First-principles data

When the boron–oxygen neutral-atom pair in isolation (lowest electronic state found, classical scattering by the repulsive part of the potential, by centre-of-mass energy) is calculated with scalar-relativistic r2SCAN (remark: not checked against measurements), the momentum-transfer cross section (at 100 eV) is 1.13 Å², the momentum-transfer cross section (at 300 eV) is 0.562 Å², the momentum-transfer cross section (at 1000 eV) is 0.195 Å² and the momentum-transfer cross section (at 3000 eV) is 0.0628 Å². When the neon–tantalum neutral-atom pair in isolation (lowest electronic state found, classical scattering by the repulsive part of the potential, by centre-of-mass energy) is calculated with scalar-relativistic LDA (remark: not checked against measurements), the momentum-transfer cross section (at 100 eV) is 3.22 Å², the momentum-transfer cross section (at 300 eV) is 1.93 Å², the momentum-transfer cross section (at 1000 eV) is 1.02 Å² and the momentum-transfer cross section (at 3000 eV) is 0.508 Å². When the sodium–argon neutral-atom pair in isolation (lowest electronic state found, classical scattering by the repulsive part of the potential, by centre-of-mass energy) is calculated with scalar-relativistic r2SCAN (remark: not checked against measurements), the momentum-transfer cross section (at 100 eV) is 2.85 Å², the momentum-transfer cross section (at 300 eV) is 1.45 Å², the momentum-transfer cross section (at 1000 eV) is 0.670 Å² and the momentum-transfer cross section (at 3000 eV) is 0.268 Å². We ran scalar-relativistic ωB97M-V on an isolated pair of neutral Ga and Se atoms (lowest electronic state found, classical scattering by the repulsive part of the potential, by centre-of-mass energy) (remark: not checked against measurements) and found that its momentum-transfer cross section (at 100 eV) is 3.79 Å², its momentum-transfer cross section (at 300 eV) is 2.39 Å², its momentum-transfer cross section (at 1000 eV) is 1.35 Å² and its momentum-transfer cross section (at 3000 eV) is 0.694 Å². When the rhodium–cesium neutral-atom pair in isolation (lowest electronic state found, classical scattering by the repulsive part of the potential, by centre-of-mass energy) is calculated with scalar-relativistic CCSD(T) (remark: not checked against measurements), the momentum-transfer cross section (at 100 eV) is 5.28 Å². We ran scalar-relativistic Hartree-Fock on the bromine–niobium neutral-atom pair in isolation (lowest electronic state found, classical scattering by the repulsive part of the potential, by centre-of-mass energy) (remark: not checked against measurements) and found that its momentum-transfer cross section (at 100 eV) is 4.91 Å², its momentum-transfer cross section (at 300 eV) is 3.00 Å², its momentum-transfer cross section (at 1000 eV) is 1.56 Å² and its momentum-transfer cross section (at 3000 eV) is 0.823 Å². We ran scalar-relativistic r2SCAN on the chlorine–rhodium neutral-atom pair in isolation (lowest electronic state found, classical scattering by the repulsive part of the potential, by centre-of-mass energy) (remark: not checked against measurements) and found that its momentum-transfer cross section (at 100 eV) is 3.69 Å², its momentum-transfer cross section (at 300 eV) is 2.35 Å², its momentum-transfer cross section (at 1000 eV) is 1.25 Å² and its momentum-transfer cross section (at 3000 eV) is 0.609 Å². When the krypton–ruthenium neutral-atom pair in isolation (lowest electronic state found, classical scattering by the repulsive part of the potential, by centre-of-mass energy) is calculated with scalar-relativistic r2SCAN (remark: not checked against measurements), the momentum-transfer cross section (at 100 eV) is 4.68 Å², the momentum-transfer cross section (at 300 eV) is 3.00 Å², the momentum-transfer cross section (at 1000 eV) is 1.64 Å² and the momentum-transfer cross section (at 3000 eV) is 0.858 Å². When the germanium–tin neutral-atom pair in isolation (lowest electronic state found, classical scattering by the repulsive part of the potential, by centre-of-mass energy) is calculated with scalar-relativistic r2SCAN (remark: not checked against measurements), the momentum-transfer cross section (at 100 eV) is 4.49 Å², the momentum-transfer cross section (at 300 eV) is 2.91 Å², the momentum-transfer cross section (at 1000 eV) is 1.64 Å² and the momentum-transfer cross section (at 3000 eV) is 0.856 Å². When the selenium–tungsten neutral-atom pair in isolation (lowest electronic state found, classical scattering by the repulsive part of the potential, by centre-of-mass energy) is calculated with scalar-relativistic Hartree-Fock (remark: not checked against measurements), the momentum-transfer cross section (at 100 eV) is 4.93 Å², the momentum-transfer cross section (at 300 eV) is 3.11 Å², the momentum-transfer cross section (at 1000 eV) is 1.73 Å² and the momentum-transfer cross section (at 3000 eV) is 0.968 Å². We ran scalar-relativistic PBE0 on the hydrogen–yttrium neutral-atom pair in isolation (lowest electronic state found, classical scattering by the repulsive part of the potential, by centre-of-mass energy) (remark: not checked against measurements) and found that its momentum-transfer cross section (at 100 eV) is 1.11 Å², its momentum-transfer cross section (at 300 eV) is 0.492 Å², its momentum-transfer cross section (at 1000 eV) is 0.161 Å² and its momentum-transfer cross section (at 3000 eV) is 0.0506 Å². We ran scalar-relativistic CCSD(T) on the indium–iodine neutral-atom pair in isolation (lowest electronic state found, classical scattering by the repulsive part of the potential, by centre-of-mass energy) (remark: not checked against measurements) and found that its momentum-transfer cross section (at 100 eV) is 5.66 Å² and its momentum-transfer cross section (at 300 eV) is 3.68 Å². When the aluminum–yttrium neutral-atom pair in isolation (lowest electronic state found, classical scattering by the repulsive part of the potential, by centre-of-mass energy) is calculated with scalar-relativistic MP2 (remark: not checked against measurements), the momentum-transfer cross section (at 100 eV) is 3.90 Å², the momentum-transfer cross section (at 300 eV) is 2.17 Å², the momentum-transfer cross section (at 1000 eV) is 1.03 Å² and the momentum-transfer cross section (at 3000 eV) is 0.481 Å². We ran scalar-relativistic Hartree-Fock on the boron–nitrogen neutral-atom pair in isolation (lowest electronic state found, classical scattering by the repulsive part of the potential, by centre-of-mass energy) (remark: not checked against measurements) and found that its momentum-transfer cross section (at 100 eV) is 1.14 Å², its momentum-transfer cross section (at 300 eV) is 0.507 Å², its momentum-transfer cross section (at 1000 eV) is 0.176 Å² and its momentum-transfer cross section (at 3000 eV) is 0.0552 Å². When the cobalt–lutetium neutral-atom pair in isolation (lowest electronic state found, classical scattering by the repulsive part of the potential, by centre-of-mass energy) is calculated with scalar-relativistic ωB97M-V (remark: not checked against measurements), the momentum-transfer cross section (at 100 eV) is 3.83 Å², the momentum-transfer cross section (at 300 eV) is 2.54 Å², the momentum-transfer cross section (at 1000 eV) is 1.51 Å² and the momentum-transfer cross section (at 3000 eV) is 0.843 Å². We ran scalar-relativistic CCSD(T) on an isolated pair of neutral S and Re atoms (lowest electronic state found, classical scattering by the repulsive part of the potential, by centre-of-mass energy) (remark: not checked against measurements) and found that its momentum-transfer cross section (at 100 eV) is 4.02 Å², its momentum-transfer cross section (at 300 eV) is 2.53 Å², its momentum-transfer cross section (at 1000 eV) is 1.35 Å² and its momentum-transfer cross section (at 3000 eV) is 0.690 Å². When the selenium–rhenium neutral-atom pair in isolation (lowest electronic state found, classical scattering by the repulsive part of the potential, by centre-of-mass energy) is calculated with scalar-relativistic MP2 (remark: not checked against measurements), the momentum-transfer cross section (at 100 eV) is 4.79 Å², the momentum-transfer cross section (at 300 eV) is 3.10 Å² and the momentum-transfer cross section (at 1000 eV) is 1.74 Å². When the niobium–indium neutral-atom pair in isolation (lowest electronic state found, classical scattering by the repulsive part of the potential, by centre-of-mass energy) is calculated with scalar-relativistic LDA (remark: not checked against measurements), the momentum-transfer cross section (at 100 eV) is 5.17 Å², the momentum-transfer cross section (at 300 eV) is 3.25 Å², the momentum-transfer cross section (at 1000 eV) is 1.84 Å² and the momentum-transfer cross section (at 3000 eV) is 0.992 Å². When the calcium–tin neutral-atom pair in isolation (lowest electronic state found, classical scattering by the repulsive part of the potential, by centre-of-mass energy) is calculated with scalar-relativistic r2SCAN (remark: not checked against measurements), the momentum-transfer cross section (at 100 eV) is 4.69 Å², the momentum-transfer cross section (at 300 eV) is 2.76 Å², the momentum-transfer cross section (at 1000 eV) is 1.42 Å² and the momentum-transfer cross section (at 3000 eV) is 0.708 Å². When an isolated pair of neutral S and Sr atoms (lowest electronic state found, classical scattering by the repulsive part of the potential, by centre-of-mass energy) is calculated with scalar-relativistic PBE0 (remark: not checked against measurements), the momentum-transfer cross section (at 100 eV) is 4.09 Å², the momentum-transfer cross section (at 300 eV) is 2.40 Å², the momentum-transfer cross section (at 1000 eV) is 1.14 Å² and the momentum-transfer cross section (at 3000 eV) is 0.541 Å². When an isolated pair of neutral S and Co atoms (lowest electronic state found, classical scattering by the repulsive part of the potential, by centre-of-mass energy) is calculated with scalar-relativistic r2SCAN (remark: not checked against measurements), the momentum-transfer cross section (at 100 eV) is 2.84 Å², the momentum-transfer cross section (at 300 eV) is 1.75 Å², the momentum-transfer cross section (at 1000 eV) is 0.909 Å² and the momentum-transfer cross section (at 3000 eV) is 0.426 Å². We ran scalar-relativistic r2SCAN on the potassium–mercury neutral-atom pair in isolation (lowest electronic state found, classical scattering by the repulsive part of the potential, by centre-of-mass energy) (remark: not checked against measurements) and found that its momentum-transfer cross section (at 100 eV) is 4.66 Å², its momentum-transfer cross section (at 300 eV) is 2.84 Å², its momentum-transfer cross section (at 1000 eV) is 1.55 Å² and its momentum-transfer cross section (at 3000 eV) is 0.804 Å². We ran scalar-relativistic Hartree-Fock on the arsenic–selenium neutral-atom pair in isolation (lowest electronic state found, classical scattering by the repulsive part of the potential, by centre-of-mass energy) (remark: not checked against measurements) and found that its momentum-transfer cross section (at 100 eV) is 4.13 Å², its momentum-transfer cross section (at 300 eV) is 2.51 Å², its momentum-transfer cross section (at 1000 eV) is 1.39 Å² and its momentum-transfer cross section (at 3000 eV) is 0.725 Å². When the gallium–tellurium neutral-atom pair in isolation (lowest electronic state found, classical scattering by the repulsive part of the potential, by centre-of-mass energy) is calculated with scalar-relativistic r2SCAN (remark: not checked against measurements), the momentum-transfer cross section (at 100 eV) is 4.54 Å², the momentum-transfer cross section (at 300 eV) is 2.91 Å², the momentum-transfer cross section (at 1000 eV) is 1.64 Å² and the momentum-transfer cross section (at 3000 eV) is 0.858 Å². We ran scalar-relativistic MP2 on the neon–platinum neutral-atom pair in isolation (lowest electronic state found, classical scattering by the repulsive part of the potential, by centre-of-mass energy) (remark: not checked against measurements) and found that its momentum-transfer cross section (at 100 eV) is 3.40 Å², its momentum-transfer cross section (at 300 eV) is 2.09 Å², its momentum-transfer cross section (at 1000 eV) is 1.08 Å² and its momentum-transfer cross section (at 3000 eV) is 0.539 Å². When an isolated pair of neutral P and W atoms (lowest electronic state found, classical scattering by the repulsive part of the potential, by centre-of-mass energy) is calculated with scalar-relativistic Hartree-Fock (remark: not checked against measurements), the momentum-transfer cross section (at 100 eV) is 4.10 Å², the momentum-transfer cross section (at 300 eV) is 2.50 Å², the momentum-transfer cross section (at 1000 eV) is 1.30 Å² and the momentum-transfer cross section (at 3000 eV) is 0.662 Å². When an isolated pair of neutral Mn and I atoms (lowest electronic state found, classical scattering by the repulsive part of the potential, by centre-of-mass energy) is calculated with scalar-relativistic r2SCAN (remark: not checked against measurements), the momentum-transfer cross section (at 100 eV) is 4.60 Å², the momentum-transfer cross section (at 300 eV) is 2.85 Å², the momentum-transfer cross section (at 1000 eV) is 1.50 Å² and the momentum-transfer cross section (at 3000 eV) is 0.787 Å². When the niobium–barium neutral-atom pair in isolation (lowest electronic state found, classical scattering by the repulsive part of the potential, by centre-of-mass energy) is calculated with scalar-relativistic Hartree-Fock (remark: not checked against measurements), the momentum-transfer cross section (at 100 eV) is 5.82 Å², the momentum-transfer cross section (at 300 eV) is 3.66 Å², the momentum-transfer cross section (at 1000 eV) is 1.97 Å² and the momentum-transfer cross section (at 3000 eV) is 1.05 Å². When the argon–potassium neutral-atom pair in isolation (lowest electronic state found, classical scattering by the repulsive part of the potential, by centre-of-mass energy) is calculated with scalar-relativistic ωB97M-V (remark: not checked against measurements), the momentum-transfer cross section (at 100 eV) is 3.82 Å², the momentum-transfer cross section (at 300 eV) is 2.08 Å², the momentum-transfer cross section (at 1000 eV) is 0.919 Å² and the momentum-transfer cross section (at 3000 eV) is 0.395 Å². We ran scalar-relativistic ωB97M-V on the arsenic–xenon neutral-atom pair in isolation (lowest electronic state found, classical scattering by the repulsive part of the potential, by centre-of-mass energy) (remark: not checked against measurements) and found that its momentum-transfer cross section (at 100 eV) is 5.25 Å², its momentum-transfer cross section (at 300 eV) is 3.19 Å², its momentum-transfer cross section (at 1000 eV) is 1.75 Å² and its momentum-transfer cross section (at 3000 eV) is 0.912 Å². We ran scalar-relativistic ωB97M-V on the cadmium–gold neutral-atom pair in isolation (lowest electronic state found, classical scattering by the repulsive part of the potential, by centre-of-mass energy) (remark: not checked against measurements) and found that its momentum-transfer cross section (at 100 eV) is 5.75 Å², its momentum-transfer cross section (at 300 eV) is 3.74 Å², its momentum-transfer cross section (at 1000 eV) is 2.14 Å² and its momentum-transfer cross section (at 3000 eV) is 1.21 Å². When the antimony–lead neutral-atom pair in isolation (lowest electronic state found, classical scattering by the repulsive part of the potential, by centre-of-mass energy) is calculated with scalar-relativistic r2SCAN (remark: not checked against measurements), the momentum-transfer cross section (at 100 eV) is 5.98 Å², the momentum-transfer cross section (at 300 eV) is 3.97 Å², the momentum-transfer cross section (at 1000 eV) is 2.32 Å² and the momentum-transfer cross section (at 3000 eV) is 1.30 Å².